{"compound": "La3InTe6", "space_group": "R3m, No. 160", "method": "r2SCAN+D3(BJ)", "effective mass of electrons [m_e]": 0.49}